First-principles data

At the LDA level, a Co2Mn3(001) slab (No. 15) (film thickness 11.7 Å) (remark: doubtful) shows a density of states N(E) averaged over approximately EF ± 0.2 eV of 1.403 states/eV per atom, a spin polarization ratio near the Fermi energy of -1.63 % and a largest on-site spin moment of 3.189 μ_B.
At the PET-OMat-S (machine-learned potential) level, Pb4BaTe4S (No. 71) shows a vt (polycrystal) of 1.467 km s⁻¹ and a Debye temperature from elastic constants of 149.2 K.
Experiment gives TiO2 (anatase, I41/amd) a hole mass of 0.8 m_e. According to BEEF-vdW, TiO2 (P63/mmc) (remark: doubtful) has a hole effective mass mh* harmonically averaged over directions of 1.498 mₑ.
At the PBEsol level, Zn5Mg2Te7 (No. 44) shows a computed largest Eg near the Fermi energy of 1.456 eV and a computed HOMO-LUMO energy gap ΔEHL of 1.456 eV.